First-principles data

| crystal | system | theory | remark | result |
|---|---|---|---|---|
| gas-phase reaction MoCpH(CO)3 + NH3 → MoH(NH2)(CO)3 + CpH | - | transition-state theory on ωB97M(2)//PBE0-D3(BJ) | not checked against measurements; the saddle lies below the separated products; the barrier from the reactants' complex may be much higher | log10 of the reaction frequency per molecule (s⁻¹) in 100 Pa of co-reactant at 200 °C -22.0; log10 of the reaction frequency per molecule (s⁻¹) in 100 Pa of co-reactant at 300 °C -17.8; log10 of the reaction frequency per molecule (s⁻¹) in 100 Pa of co-reactant at 400 °C -14.9 |
| gas-phase reaction Si2H6 + H2O → SiH3(OH) + SiH4 | - | transition-state theory on CCSD(T)//PBE0-D3(BJ) | not checked against measurements; the barrier from the reactants' complex may be much higher | log10 of the reaction frequency per molecule (s⁻¹) in 100 Pa of co-reactant at 200 °C -15.7; log10 of the reaction frequency per molecule (s⁻¹) in 100 Pa of co-reactant at 300 °C -12.3; log10 of the reaction frequency per molecule (s⁻¹) in 100 Pa of co-reactant at 400 °C -9.9 |
| gas-phase reaction TiCl4 + H2O → TiCl3(OH) + HCl | - | transition-state theory on CCSD(T)//PBE0-D3(BJ) | not checked against measurements; the barrier from the reactants' complex may be much higher | log10 of the reaction frequency per molecule (s⁻¹) in 100 Pa of co-reactant at 200 °C -1.8; log10 of the reaction frequency per molecule (s⁻¹) in 100 Pa of co-reactant at 300 °C -0.8; log10 of the reaction frequency per molecule (s⁻¹) in 100 Pa of co-reactant at 400 °C -0.2 |
| gas-phase reaction Pd(acac)2 + HF → PdF(acac) + Hacac | acac: acetylacetonato | transition-state theory on PBE0-D3(BJ) | not checked against measurements; the saddle lies below the separated products; the barrier from the reactants' complex may be much higher | log10 of the reaction frequency per molecule (s⁻¹) in 100 Pa of co-reactant at 200 °C -5.9; log10 of the reaction frequency per molecule (s⁻¹) in 100 Pa of co-reactant at 300 °C -3.0; log10 of the reaction frequency per molecule (s⁻¹) in 100 Pa of co-reactant at 400 °C -1.6 |
| gas-phase reaction MoCp(allyl)(CO)2 + NH3 → Mo(allyl)(NH2)(CO)2 + CpH | - | transition-state theory on ωB97M-V//PBE0-D3(BJ) | not checked against measurements; the barrier from the reactants' complex may be much higher | log10 of the reaction frequency per molecule (s⁻¹) in 100 Pa of co-reactant at 200 °C -22.2; log10 of the reaction frequency per molecule (s⁻¹) in 100 Pa of co-reactant at 300 °C -17.9; log10 of the reaction frequency per molecule (s⁻¹) in 100 Pa of co-reactant at 400 °C -14.8 |
| gas-phase reaction Ag(Me-amd) + H2O → Ag(OH) + HMe-amd | Me-amd: N,N'-dimethylacetamidinato | transition-state theory on ωB97M(2)//PBE0-D3(BJ) | not checked against measurements; the saddle lies below the separated products; the reactants first form a complex; the barrier from the reactants' complex may be much higher | log10 of the reaction frequency per molecule (s⁻¹) in 100 Pa of co-reactant at 200 °C 1.9; log10 of the reaction frequency per molecule (s⁻¹) in 100 Pa of co-reactant at 300 °C 2.9; log10 of the reaction frequency per molecule (s⁻¹) in 100 Pa of co-reactant at 400 °C 3.6 |
| the gas-phase reaction Bi(OtBu)3 + H2O → Bi(OH)(OtBu)2 + tBuOH | - | transition-state theory on r2SCAN-D4//PBE0-D3(BJ) | not checked against measurements; the barrier from the reactants' complex may be much higher | log10 of the reaction frequency per molecule (s⁻¹) in 100 Pa of co-reactant at 200 °C 0.5; log10 of the reaction frequency per molecule (s⁻¹) in 100 Pa of co-reactant at 300 °C 0.7; log10 of the reaction frequency per molecule (s⁻¹) in 100 Pa of co-reactant at 400 °C 0.8 |
| the gas-phase reaction Al(OMe)3 + H2S → Al(OMe)2(SH) + MeOH | - | transition-state theory on ωB97M-V//PBE0-D3(BJ) | not checked against measurements; the saddle lies below the separated products; the reactants first form a complex; the barrier from the reactants' complex may be much higher | log10 of the reaction frequency per molecule (s⁻¹) in 100 Pa of co-reactant at 200 °C 4.2; log10 of the reaction frequency per molecule (s⁻¹) in 100 Pa of co-reactant at 300 °C 3.9; log10 of the reaction frequency per molecule (s⁻¹) in 100 Pa of co-reactant at 400 °C 3.7 |
| gas-phase reaction InEt3 + HF → InEt2F + C2H6 | - | transition-state theory on r2SCAN-D4//PBE0-D3(BJ) | not checked against measurements; the reactants first form a complex; the barrier from the reactants' complex may be much higher | log10 of the reaction frequency per molecule (s⁻¹) in 100 Pa of co-reactant at 200 °C 5.0; log10 of the reaction frequency per molecule (s⁻¹) in 100 Pa of co-reactant at 300 °C 4.6; log10 of the reaction frequency per molecule (s⁻¹) in 100 Pa of co-reactant at 400 °C 4.3 |
| the gas-phase reaction Li(iPr-amd) + H2O → Li(OH) + HiPr-amd | iPr-amd: N,N'-diisopropylacetamidinato | transition-state theory on ωB97M-V//PBE0-D3(BJ) | not checked against measurements; the saddle lies below the separated products; the reactants first form a complex; the barrier from the reactants' complex may be much higher | log10 of the reaction frequency per molecule (s⁻¹) in 100 Pa of co-reactant at 200 °C 3.9; log10 of the reaction frequency per molecule (s⁻¹) in 100 Pa of co-reactant at 300 °C 4.5; log10 of the reaction frequency per molecule (s⁻¹) in 100 Pa of co-reactant at 400 °C 4.9 |
| the gas-phase reaction Ga(OtBu)3 + NH3 → Ga(NH2)(OtBu)2 + tBuOH | - | transition-state theory on ωB97M(2)//PBE0-D3(BJ) | not checked against measurements; the saddle lies below the separated products; the reactants first form a complex; the barrier from the reactants' complex may be much higher | log10 of the reaction frequency per molecule (s⁻¹) in 100 Pa of co-reactant at 200 °C 4.1; log10 of the reaction frequency per molecule (s⁻¹) in 100 Pa of co-reactant at 300 °C 3.8; log10 of the reaction frequency per molecule (s⁻¹) in 100 Pa of co-reactant at 400 °C 3.6 |
| gas-phase reaction TaF5 + SiH4 → TaHF4 + SiH3F | - | transition-state theory on ωB97M-V//PBE0-D3(BJ) | not checked against measurements | log10 of the reaction frequency per molecule (s⁻¹) in 100 Pa of co-reactant at 200 °C -4.7; log10 of the reaction frequency per molecule (s⁻¹) in 100 Pa of co-reactant at 300 °C -3.3; log10 of the reaction frequency per molecule (s⁻¹) in 100 Pa of co-reactant at 400 °C -2.4 |
| gas-phase reaction SiH2(NEt2)2 + HF → SiHF(NEt2)2 + H2 | - | transition-state theory on CCSD(T)//PBE0-D3(BJ) | not checked against measurements; the barrier from the reactants' complex may be much higher | log10 of the reaction frequency per molecule (s⁻¹) in 100 Pa of co-reactant at 200 °C -10.1; log10 of the reaction frequency per molecule (s⁻¹) in 100 Pa of co-reactant at 300 °C -8.0; log10 of the reaction frequency per molecule (s⁻¹) in 100 Pa of co-reactant at 400 °C -6.6 |
| gas-phase reaction SiH3(NiPr2) + H2O → SiH3(OH) + HNiPr2 | - | transition-state theory on PBE0-D3(BJ) | not checked against measurements; the barrier from the reactants' complex may be much higher | log10 of the reaction frequency per molecule (s⁻¹) in 100 Pa of co-reactant at 200 °C -5.7; log10 of the reaction frequency per molecule (s⁻¹) in 100 Pa of co-reactant at 300 °C -4.5; log10 of the reaction frequency per molecule (s⁻¹) in 100 Pa of co-reactant at 400 °C -3.5 |
| gas-phase reaction BiCl3 + HF → BiFCl2 + HCl | - | transition-state theory on PBE0-D3(BJ) | not checked against measurements; the saddle lies below the separated products; the barrier from the reactants' complex may be much higher | log10 of the reaction frequency per molecule (s⁻¹) in 100 Pa of co-reactant at 200 °C -0.7; log10 of the reaction frequency per molecule (s⁻¹) in 100 Pa of co-reactant at 300 °C 0.0; log10 of the reaction frequency per molecule (s⁻¹) in 100 Pa of co-reactant at 400 °C 0.4 |
| gas-phase reaction Mo(NMe2)4 + HF → MoF(NMe2)3 + HNMe2 | - | transition-state theory on r2SCAN-D4//ωB97M-V | not checked against measurements; the saddle lies below the separated products; the reactants first form a complex; a lower saddle may have been missed; the barrier from the reactants' complex may be much higher; at the collision or kT/h limit | log10 of the reaction frequency per molecule (s⁻¹) in 100 Pa of co-reactant at 200 °C 6.9; log10 of the reaction frequency per molecule (s⁻¹) in 100 Pa of co-reactant at 300 °C 6.9 |
| gas-phase reaction MoOF4 + SiH4 → Mo(O)HF3 + SiH3F | - | transition-state theory on PBE0-D3(BJ) | not checked against measurements | log10 of the reaction frequency per molecule (s⁻¹) in 100 Pa of co-reactant at 200 °C -6.9; log10 of the reaction frequency per molecule (s⁻¹) in 100 Pa of co-reactant at 300 °C -5.2; log10 of the reaction frequency per molecule (s⁻¹) in 100 Pa of co-reactant at 400 °C -3.9 |
| the gas-phase reaction Sb(SiMe3)3 + NH3 → Sb(SiMe3)2(NH2) + SiHMe3 | - | transition-state theory on ωB97M(2)//PBE0-D3(BJ) | not checked against measurements; the barrier from the reactants' complex may be much higher | log10 of the reaction frequency per molecule (s⁻¹) in 100 Pa of co-reactant at 200 °C -24.5; log10 of the reaction frequency per molecule (s⁻¹) in 100 Pa of co-reactant at 300 °C -19.7; log10 of the reaction frequency per molecule (s⁻¹) in 100 Pa of co-reactant at 400 °C -16.4 |
| gas-phase reaction TaCl5 + H2 → TaHCl4 + HCl | - | transition-state theory on CCSD(T)//PBE0-D3(BJ) | not checked against measurements | log10 of the reaction frequency per molecule (s⁻¹) in 100 Pa of co-reactant at 200 °C -9.1; log10 of the reaction frequency per molecule (s⁻¹) in 100 Pa of co-reactant at 300 °C -6.8; log10 of the reaction frequency per molecule (s⁻¹) in 100 Pa of co-reactant at 400 °C -5.1 |
| gas-phase reaction Ir(allyl)(CO)2 + NH3 → Ir(NH2)(CO)2 + propene | - | transition-state theory on PBE0-D3(BJ) | not checked against measurements; the saddle lies below the separated products; the barrier from the reactants' complex may be much higher | log10 of the reaction frequency per molecule (s⁻¹) in 100 Pa of co-reactant at 200 °C -3.2; log10 of the reaction frequency per molecule (s⁻¹) in 100 Pa of co-reactant at 300 °C -2.3; log10 of the reaction frequency per molecule (s⁻¹) in 100 Pa of co-reactant at 400 °C -1.5 |
| gas-phase reaction Ga(iPr-amd)3 + H2O → Ga(OH)(iPr-amd)2 + HiPr-amd | iPr-amd: N,N'-diisopropylacetamidinato | transition-state theory on PBE0-D3(BJ) | not checked against measurements; the barrier from the reactants' complex may be much higher | log10 of the reaction frequency per molecule (s⁻¹) in 100 Pa of co-reactant at 200 °C -1.7; log10 of the reaction frequency per molecule (s⁻¹) in 100 Pa of co-reactant at 300 °C -1.1; log10 of the reaction frequency per molecule (s⁻¹) in 100 Pa of co-reactant at 400 °C -0.7 |
| gas-phase reaction ZnCl2 + HF → ZnFCl + HCl | - | transition-state theory on ωB97M-V//PBE0-D3(BJ) | not checked against measurements; the saddle lies below the separated products; the barrier from the reactants' complex may be much higher | log10 of the reaction frequency per molecule (s⁻¹) in 100 Pa of co-reactant at 200 °C 0.2; log10 of the reaction frequency per molecule (s⁻¹) in 100 Pa of co-reactant at 300 °C 0.9; log10 of the reaction frequency per molecule (s⁻¹) in 100 Pa of co-reactant at 400 °C 1.4 |
| gas-phase reaction TiCp2Cl2 + H2O → TiCpCl2(OH) + CpH | - | transition-state theory on r2SCAN-D4//PBE0-D3(BJ) | not checked against measurements; the barrier from the reactants' complex may be much higher | log10 of the reaction frequency per molecule (s⁻¹) in 100 Pa of co-reactant at 200 °C -5.0; log10 of the reaction frequency per molecule (s⁻¹) in 100 Pa of co-reactant at 300 °C -3.6; log10 of the reaction frequency per molecule (s⁻¹) in 100 Pa of co-reactant at 400 °C -2.6 |
| gas-phase reaction SeI2 + NH3 → SeI(NH2) + HI | - | transition-state theory on r2SCAN-D4//PBE0-D3(BJ) | not checked against measurements; the saddle lies below the separated products; the barrier from the reactants' complex may be much higher | log10 of the reaction frequency per molecule (s⁻¹) in 100 Pa of co-reactant at 200 °C -3.7; log10 of the reaction frequency per molecule (s⁻¹) in 100 Pa of co-reactant at 300 °C -2.6; log10 of the reaction frequency per molecule (s⁻¹) in 100 Pa of co-reactant at 400 °C -1.9 |
| gas-phase reaction Si5H12 + HF → Si(SiH3)3F + SiH4 | - | transition-state theory on PBE0-D3(BJ) | not checked against measurements; the barrier from the reactants' complex may be much higher | log10 of the reaction frequency per molecule (s⁻¹) in 100 Pa of co-reactant at 200 °C -14.0; log10 of the reaction frequency per molecule (s⁻¹) in 100 Pa of co-reactant at 300 °C -10.8; log10 of the reaction frequency per molecule (s⁻¹) in 100 Pa of co-reactant at 400 °C -8.5 |
| the gas-phase reaction Ga(OEt)3 + H2S → Ga(OEt)2(SH) + EtOH | - | transition-state theory on ωB97M-V//PBE0-D3(BJ) | not checked against measurements; the reactants first form a complex; the barrier from the reactants' complex may be much higher | log10 of the reaction frequency per molecule (s⁻¹) in 100 Pa of co-reactant at 200 °C 3.9; log10 of the reaction frequency per molecule (s⁻¹) in 100 Pa of co-reactant at 300 °C 3.6; log10 of the reaction frequency per molecule (s⁻¹) in 100 Pa of co-reactant at 400 °C 3.4 |
| the gas-phase reaction AlMe2Cl + H2O → AlMe2(OH) + HCl | - | transition-state theory on ωB97M-V | not checked against measurements; the saddle lies below the separated products; the reactants first form a complex; the barrier from the reactants' complex may be much higher | log10 of the reaction frequency per molecule (s⁻¹) in 100 Pa of co-reactant at 200 °C 2.4; log10 of the reaction frequency per molecule (s⁻¹) in 100 Pa of co-reactant at 300 °C 2.4; log10 of the reaction frequency per molecule (s⁻¹) in 100 Pa of co-reactant at 400 °C 2.5 |
| gas-phase reaction Rh(EtCp)(C2H4)2 + NH3 → Rh(NH2)(C2H4)2 + EtCpH | - | transition-state theory on r2SCAN-D4//PBE0-D3(BJ) | not checked against measurements; the saddle lies below the separated products; the barrier from the reactants' complex may be much higher | log10 of the reaction frequency per molecule (s⁻¹) in 100 Pa of co-reactant at 200 °C -13.7; log10 of the reaction frequency per molecule (s⁻¹) in 100 Pa of co-reactant at 300 °C -10.9; log10 of the reaction frequency per molecule (s⁻¹) in 100 Pa of co-reactant at 400 °C -8.9 |
| gas-phase reaction Sc(OEt)3 + NH3 → Sc(NH2)(OEt)2 + EtOH | - | transition-state theory on ωB97M(2)//PBE0-D3(BJ) | not checked against measurements; the saddle lies below the separated products; the reactants first form a complex; the barrier from the reactants' complex may be much higher | log10 of the reaction frequency per molecule (s⁻¹) in 100 Pa of co-reactant at 200 °C -1.6; log10 of the reaction frequency per molecule (s⁻¹) in 100 Pa of co-reactant at 300 °C 0.0; log10 of the reaction frequency per molecule (s⁻¹) in 100 Pa of co-reactant at 400 °C 1.0 |
| the gas-phase reaction Al(OiPr)3 + H2O → Al(OH)(OiPr)2 + iPrOH | - | transition-state theory on PBE0-D3(BJ) | not checked against measurements; the saddle lies below the separated products; the reactants first form a complex; the barrier from the reactants' complex may be much higher; at the collision or kT/h limit | log10 of the reaction frequency per molecule (s⁻¹) in 100 Pa of co-reactant at 400 °C 6.9 |
| gas-phase reaction GaI3 + NH3 → GaI2(NH2) + HI | - | transition-state theory on ωB97M-V | not checked against measurements; the saddle lies below the separated products; the barrier from the reactants' complex may be much higher | log10 of the reaction frequency per molecule (s⁻¹) in 100 Pa of co-reactant at 200 °C -4.6; log10 of the reaction frequency per molecule (s⁻¹) in 100 Pa of co-reactant at 300 °C -3.3; log10 of the reaction frequency per molecule (s⁻¹) in 100 Pa of co-reactant at 400 °C -2.3 |
| the gas-phase reaction Ti(OEt)4 + NH3 → Ti(NH2)(OEt)3 + EtOH | - | transition-state theory on PBE0-D3(BJ) | not checked against measurements; the saddle lies below the separated products; the barrier from the reactants' complex may be much higher | log10 of the reaction frequency per molecule (s⁻¹) in 100 Pa of co-reactant at 200 °C -3.8; log10 of the reaction frequency per molecule (s⁻¹) in 100 Pa of co-reactant at 300 °C -2.8; log10 of the reaction frequency per molecule (s⁻¹) in 100 Pa of co-reactant at 400 °C -2.0 |